DFT results

β-Si₃N₄(0001) with mixed NH₂ (6.0 per nm²) and NH (6.0 per nm²) termination, reaction N-H* + Ru(EtCp)2 → N-Ru(EtCp)* + EtCpH (first ligand exchange), cell cross-section 1.50 nm² parallel to the surface / transition-state theory on ωB97M-V//r2SCAN+rVV10 (remark: r2SCAN+rVV10 missed its lab check on barriers) / log10 k_ads→TS (k in s⁻¹) at 100 °C: -31.5 / log10 k_ads→TS (k in s⁻¹) at 200 °C: -22.2 / log10 k_ads→TS (k in s⁻¹) at 300 °C: -16.1 / log10 k_ads→TS (k in s⁻¹) at 400 °C: -11.9
4H-SiC (P63mc) with Ge on 1.56% of the C sites (7.6×10²⁰ cm⁻³), periodic array of neutral dopants, site beside 4 Si (quasi-cubic), at the undoped r2SCAN lattice, site symmetry 3m, no spin-orbit coupling / HSE06 on r2SCAN geometries (remark: not checked against measurements; another form is close in energy, and other methods may prefer it; the valence band edge is ill-defined) / shift of the lowest VBM sublevel (doped − undoped): -0.179 eV / weight of the lowest split VBM level in the spectral function: 63 % / shift of the second-lowest VBM sublevel (doped − undoped): 0.447 eV / weight of the second-lowest split VBM level in the spectral function: 34 %
CoSi₂ in #225, off-center F on the Co site / PBEsol + defect scattering theory (remark: not checked against measurements) / Δρ_0/c in the dilute limit: 21.2 μΩ cm per at.%
amorphous SiO2 with 4.1 OH per nm², reaction O-H* + Hf(NMe2)4 → O-Hf(NMe2)3* + HNMe2 (Hf(NMe2)4 = tetrakis(dimethylamido)hafnium) at a full inhibitor layer of 2,2,6,6-tetramethyl-3,5-heptanedione (enol) (bound by Hthd + OH* → C11H19O2* + H2O; 1.4 per nm²), 1.45 nm² cell, gas at 10 Pa / transition-state theory on HSE06-D3(BJ)//r2SCAN+rVV10 (remark: not checked against measurements; from a constrained structure, not a true saddle; one patch of a glass that a learned potential made; the reference layer relaxed to a lower form; the slab has a lower form; with estimated vibrations) / log10 of the net turnover frequency in s⁻¹ at 150 °C, neglecting competing reactions: -10.7 / log10 of the net turnover frequency in s⁻¹ at 250 °C, neglecting competing reactions: -9.7 / log10 of the net turnover frequency in s⁻¹ at 350 °C, neglecting competing reactions: -9.0
Co in #194, free-standing (112̄0) slab, 0.74 nm thick,, 6 monolayers / PBEsol / relaxed interlayer distance between layers 1 and 2 from the top: 1.093 Å / relaxed interlayer distance between layers 2 and 3 from the top: 1.269 Å / relaxed interlayer distance between layers 3 and 4 from the top: 1.219 Å
AlI₃ on Al/Ir-terminated IrAl(110) / detailed balance with unit sticking on r2SCAN+rVV10//rev-vdW-DF2 (remark: the same calculation in rev-vdW-DF2 missed its lab check on binding energies) / log10(k_des/s⁻¹) at 200 °C: -20.2 / log10(k_des/s⁻¹) at 300 °C: -13.7 / log10(k_des/s⁻¹) at 400 °C: -9.2
dipolar dissociation (DD) channel e⁻ + RuH(PF₃) → [PF₃]⁻ + [RuH]⁺ + e⁻ (gas phase) / PBE0-D3(BJ)//ωB97X-D3(BJ) (remark: not checked against measurements; a ground state's spin is unsure) / thermodynamic threshold (T = 0 K): 10.51 eV
the gas-phase reaction TiH(OMe)3 → Ti(OMe)2 + MeOH / r2SCAN-D4//PBE0-D3(BJ) (remark: not checked against measurements; the saddle lies below the separated products; the program warned about an electronic state; the products need a change of spin) / ΔH‡_298K for a single step: 245.2 kJ/mol
Sc-substituted wurtzite AlN (41.7% of all cation sites) with neighboring c-plane cation layers filled one by one, relaxed lattice, Al₂₈Sc₂₀N₄₈ simulation cell / r2SCAN (remark: the same calculation in r2SCAN+rVV10 missed its lab check) / basal-plane high-frequency permittivity ε_∞,11, 3 ∥ c: 5.20 / ε_∞,∥: 5.19
amorphous Ga₂O₃, Ga atom (neighbours O at 1.87, 2.01, 2.04 and 2.05 Å; H at 1.52 Å; nearest metal Ga at 3.10 Å; 1.52 Å from the defect) at an O vacancy holding two H (charge 0; as two H on metals; the missing O was bonded to 3 Ga; nearest metals Ga at 1.8 Å, Ga at 1.8 Å, Ga at 2.5 Å, Ga at 3.1 Å and Ga at 3.5 Å) / r2SCAN ΔSCF (remark: not checked against measurements; a learned potential made the glass) / XPS chemical shift ΔE_b of the Ga 2p level relative to its mean in the defect-free film: -0.40 eV
anatase (TiO₂), S atom occupying an O lattice site (SO) / DD-RSH-CAM (remark: a further charge may be stable) / highest stable charge q: 6 e / lowest stable net charge: 0.00 e
AlH2Cl adsorbed on Al-terminated Al3Ta(110) / r2SCAN+rVV10//rev-vdW-DF2 (remark: the same calculation in rev-vdW-DF2 missed its lab check) / E_ads (negative if bound): -2.39 eV / formation energy referenced to solid Al and gas-phase HCl and H₂: -2.49 eV
pristine (110) facet of Mo, ordered monolayer of the alkyne C8H6 (R-C≡CH → RCC* + ½ H2, R = phenyl), 4.09 molecules per square nanometre, with 2 in the computational cell / optB88-vdW on rev-vdW-DF2 geometries (remark: not checked against measurements; noisy by about 0.05 eV) / Φ_bare: 4.85 eV
rutile-structured TiO₂, epitaxial (111) film fully strained on a RhO₂ substrate, C2/m phase, parent rutile axes a ≤ b / PBEsol on r2SCAN+rVV10 geometries (remark: not checked against measurements; its symmetry isn't settled) / average titanium Born charge along a: 6.25 e / mean Ti BEC along b: 6.25 e / average c-axis Born charge of titanium: 7.47 e / average oxygen Born charge along a: -3.12 e / mean O BEC along b: -3.12 e / average c-axis Born charge of oxygen: -3.73 e
twin boundary on (102) in MnP-type NiSi / r2SCAN (remark: not checked against measurements) / work of separation of the interface: 3.50 J m-2
Ir_2 cluster on the clean AlN(101̄0) surface, non-reacted adsorption configuration / rev-vdW-DF2 (remark: the same calculation in r2SCAN+rVV10 missed its lab check) / energy of the heaped or upright form less the flat-lying form: 1.63 eV